- amorphous SiO2 with an OH coverage of 4.1 nm⁻², etch step (*O)SiF3 + HF(g) + H2O(g) → *OH + H2O(g) + SiF4(g) (HF breaking the last Si-O back bond, with H2O as the proton's relay; once the site has reacted with 2 HF), at a site where one Si atom starts bonded to F at 1.57, F at 1.57, F at 1.57, O at 1.59 Å, 1.45 nm² cell: HSE06-D3(BJ)//r²SCAN+rVV10 (remark: r2SCAN+rVV10 missed its lab check on barriers; one patch of a glass that a learned potential made; one site of one small amorphous model; the surface is metastable, as it has a lower form) backward barrier from the adsorbed product state 0.19 eV
- clean GaN(10-10), reaction WF6 → WF5* + F* (dissociative adsorption), 0.99 nm² cell: rev-vdW-DF2//r²SCAN+rVV10 (remark: r2SCAN+rVV10 missed its lab check on barriers; a higher saddle may lie on the way; the saddle covers only a later part of the step; the saddle covers only part of the step) energy barrier of the reverse step 0.09 eV